First-principles data

rev-vdW-DF2 run on RuO₃(OH)* + H* → RuO₃* + H₂O* step on the (10-11) surface of Ru (remark: this method missed its lab check; a bond is so stretched that an adsorbate may be little more than its pieces; the saddle is only one stage's, and another may be higher; the barrier may be far too high, as the path may not begin at the reactant's lowest pose; the path may not begin at the reactant's pose; DFT didn't follow the whole path) finished: activation barrier from the separately adsorbed reactants = 1.16 eV
optB88-vdW//rev-vdW-DF2 run on reaction Mo(Cp)* + O* → Mo(cyclo[CCHCHCHCH])* + OH* on Mo(110) (remark: the same calculation in rev-vdW-DF2 missed its lab check; the barrier may be far too high, as the path may not begin at the reactant's lowest pose) finished: activation barrier from the separately adsorbed reactants = 1.54 eV
RPBE//rev-vdW-DF2 run on RhCl(CO)₂* + Al* → Rh(CO)₂* + AlCl* step on the (111) surface of Rh (remark: the saddle is only one stage's, and another may be higher; DFT didn't follow the whole path) finished: activation barrier from the separately adsorbed reactants = 0.16 eV